DFT results

With r2SCAN+rVV10, we obtain for Cu₂Tl₂GeTe₄ (Fmm2, orthorhombic) a Bader volume averaged over Tl sites of 28.0 Å^3, a Bader volume averaged over Cu sites of 15.0 Å^3, a Bader volume averaged over Ge sites of 19.4 Å^3 and a Bader volume averaged over Te sites of 34.9 Å^3.
Calculations on ZnPSeS₂ (C2/m, monoclinic) with r2SCAN+rVV10 yield a Bader volume averaged over Zn sites of 11.7 Å^3, a Bader volume averaged over P sites of 12.0 Å^3, a Bader volume averaged over Se sites of 28.4 Å^3 and a Bader volume averaged over S sites of 26.5 Å^3.
Calculations on PdCu7 (Fm-3m) with r2SCAN meta-GGA yield a Bader volume averaged over Pd sites of 15.2 Å^3 and a Bader volume averaged over Cu sites of 11.5 Å^3.
Calculations on SnGa₆Te₁₀ (C2, monoclinic) with r2SCAN+rVV10 yield a Bader volume averaged over Ga sites of 17.1 Å^3, a Bader volume averaged over Sn sites of 27.2 Å^3 and a Bader volume averaged over Te sites of 40.8 Å^3.
With r2SCAN meta-GGA, we obtain for Zn₂YCa (P4/mmm, tetragonal) a Bader volume averaged over Ca sites of 14.6 Å^3, a Bader volume averaged over Y sites of 18.4 Å^3 and a Bader volume averaged over Zn sites of 30.0 Å^3.
With r2SCAN meta-GGA, we obtain for Mn₃U₂Si₅ (P4/mnc, tetragonal) a Bader volume averaged over U sites of 19.9 Å^3, a Bader volume averaged over Mn sites of 11.9 Å^3 and a Bader volume averaged over Si sites of 15.8 Å^3.
With r2SCAN+rVV10, we obtain for ThRbS₂F (P2₁/m, monoclinic) a Bader volume averaged over Rb sites of 28.1 Å^3, a Bader volume averaged over Th sites of 20.8 Å^3, a Bader volume averaged over S sites of 36.8 Å^3 and a Bader volume averaged over F sites of 18.2 Å^3.
Calculations on RuZrSc (Cmcm, orthorhombic) with r2SCAN meta-GGA yield a Bader volume averaged over Sc sites of 11.2 Å^3, a Bader volume averaged over Zr sites of 19.7 Å^3 and a Bader volume averaged over Ru sites of 26.4 Å^3.
With r2SCAN meta-GGA, we obtain for Ti₃CS₃ (P2₁/m, monoclinic) a Bader volume averaged over Ti sites of 8.8 Å^3, a Bader volume averaged over C sites of 14.0 Å^3 and a Bader volume averaged over S sites of 22.1 Å^3.
Calculations on Sn₃Cu₁₀ (P6₃/m, hexagonal) with r2SCAN meta-GGA yield a Bader volume averaged over Cu sites of 12.5 Å^3 and a Bader volume averaged over Sn sites of 18.3 Å^3.
Calculations on Ga₂Mg₄N (I4₁/amd, tetragonal) with r2SCAN meta-GGA yield a Bader volume averaged over Mg sites of 6.1 Å^3, a Bader volume averaged over Ga sites of 33.8 Å^3 and a Bader volume averaged over N sites of 21.0 Å^3.
With r2SCAN meta-GGA, we obtain for Cr6FeRh5 (Immm) a Bader volume averaged over Cr sites of 10.8 Å^3, a Bader volume averaged over Fe sites of 12.2 Å^3 and a Bader volume averaged over Rh sites of 17.1 Å^3.
With r2SCAN meta-GGA, we obtain for Na2AcOsO6 (P21/c) a Bader volume averaged over Na sites of 8.4 Å^3, a Bader volume averaged over Ac sites of 22.4 Å^3, a Bader volume averaged over Os sites of 9.4 Å^3 and a Bader volume averaged over O sites of 15.0 Å^3.
Calculations on weberite-type TaLa₃O₇ with r2SCAN meta-GGA yield a Bader volume averaged over La sites of 18.4 Å^3, a Bader volume averaged over Ta sites of 9.0 Å^3 and a Bader volume averaged over O sites of 14.4 Å^3.
Calculations on YbNi2B2C (I4/mmm) with r2SCAN meta-GGA yield a Bader volume averaged over Yb sites of 13.3 Å^3, a Bader volume averaged over Ni sites of 11.8 Å^3, a Bader volume averaged over B sites of 6.4 Å^3 and a Bader volume averaged over C sites of 13.7 Å^3.
With r2SCAN meta-GGA, we obtain for Ti6NbMn2 (C2/m) a Bader volume averaged over Ti sites of 13.7 Å^3, a Bader volume averaged over Nb sites of 19.1 Å^3 and a Bader volume averaged over Mn sites of 19.0 Å^3.